DFT results

Q: What does HSE06 give for the (11-20) surface of LuTlPo2 [R-3m] (4.4 Å film)?
A: The surface energy γ is 0.27 J/m^2.

Q: What does PBEsol give for the (100) surface of BaPtGa [P4/nmm] (4.6 Å film)?
A: The surface energy γ is 0.63 J/m^2.

Q: What does r2SCAN give for a (10-10)-oriented surface of hexagonal TaCrAlC [P6_3mc] (film 12.9 angstroms in thickness) (remark: doubtful: the reference from which the result counts may be unsound)?
A: The surface energy γ is 2.49 J/m^2.

Task: estimate the r2SCAN result for a (100)-oriented surface of tetragonal HfCo2B2 [I4/mmm] (film 5.1 angstroms in thickness).
Answer: surface energy γ 3.50 J/m^2

Task: estimate the HSE06 result for a (101)-oriented surface of tetragonal VWSn [I4/mmm] (film 12.5 angstroms in thickness) (remark: doubtful: it includes the strain energy of another functional's geometry).
Answer: surface energy γ 2.12 J/m^2

Task: estimate the PBEsol result for a (11-20)-oriented surface of rhombohedral CuBiS2 [R-3m] (film 4.2 angstroms in thickness).
Answer: surface energy γ 0.18 J/m^2

Q: What does GAM give for a (100)-oriented surface of orthorhombic CdHg4STe4 [Imm2] (film 4.5 angstroms in thickness) (remark: doubtful: it includes the strain energy of another functional's geometry)?
A: The surface energy γ is 0.07 J/m^2.

Task: estimate the PET-OMat-S (machine-learned potential) result for a (100)-oriented surface of CuAl2-type iron digermanide (film 5.8 angstroms in thickness).
Answer: surface energy γ 1.10 J/m^2

Q: What does r2SCAN give for a (100)-oriented surface of tetragonal BaPtGe3 [I4mm] (film 6.8 angstroms in thickness)?
A: The surface energy γ is 0.78 J/m^2.

Q: What does PET-OMat-S (machine-learned potential) give for a (110)-oriented surface of tetragonal Sc3RhAu2 [P4/mmm] (film 9.3 angstroms in thickness)?
A: The surface energy γ is 1.13 J/m^2.

Q: What does sX-LDA give for a (110)-oriented surface of cubic HfNH [F-43m] (film 7.0 angstroms in thickness) (remark: doubtful: it includes the strain energy of another functional's geometry)?
A: The surface energy γ is 1.68 J/m^2.

Task: estimate the PBEsol result for the (110) surface of NbRu5Al4 [P4/mmm] (4.3 Å film).
Answer: surface energy γ 2.57 J/m^2

Q: What does PBEsol give for a (110)-oriented surface of orthorhombic TaNbNi [Fmmm] (film 4.2 angstroms in thickness)?
A: The surface energy γ is 2.71 J/m^2.

Q: What does r²SCAN+D3(BJ)-ATM give for a (010)-oriented surface of orthorhombic ordered Rb0.5K0.5C [Pnma] (film 5.7 angstroms in thickness)?
A: The surface energy γ is 0.34 J/m^2.

Q: What does MACE-MPA-0 (machine-learned potential) give for a (110)-oriented surface of tetragonal V8Ru [I4/mmm] (film 6.3 angstroms in thickness)?
A: The surface energy γ is 2.62 J/m^2.

Task: estimate the PBEsol result for a (010)-oriented surface of orthorhombic Ca2YAu3 [Cmmm] (film 7.6 angstroms in thickness).
Answer: surface energy γ 0.73 J/m^2

Q: What does r2SCAN give for a (001)-oriented surface of monoclinic Ta10W [C2/m] (film 18.5 angstroms in thickness)?
A: The surface energy γ is 2.98 J/m^2.

Task: estimate the r2SCAN result for a (100)-oriented surface of monoclinic Fe4ZnGa [C2/m] (film 3.5 angstroms in thickness).
Answer: surface energy γ 2.41 J/m^2

Q: What does SG4 give for a (311)-oriented surface of L12 Pt3In [Pm-3m] (film 7.2 angstroms in thickness) (remark: doubtful: it includes the strain energy of another functional's geometry)?
A: The surface energy γ is 1.97 J/m^2.

Task: estimate the r2SCAN result for a (100)-oriented surface of tetragonal Sr2Sc2Bi2S [I4/mmm] (film 7.3 angstroms in thickness).
Answer: surface energy γ 0.65 J/m^2

Task: estimate the PET-OMat-S (machine-learned potential) result for the (110) surface of NpTe [Pm-3m] (10.4 Å film).
Answer: surface energy γ 0.54 J/m^2

Q: What does r2SCAN give for a (110)-oriented surface of tetragonal La3AuGa2 [P4/mmm] (film 7.9 angstroms in thickness)?
A: The surface energy γ is 0.87 J/m^2.

Q: What does LDA+SOC give for a (111)-oriented surface of cubic RhIn2 [Fm-3m] (film 3.6 angstroms in thickness) (remark: doubtful: it includes the strain energy of another functional's geometry)?
A: The surface energy γ is 1.05 J/m^2.

Task: estimate the PET-OMat-S (machine-learned potential) result for a (110)-oriented surface of tetragonal NbNi [P4/mmm] (film 7.6 angstroms in thickness).
Answer: surface energy γ 2.17 J/m^2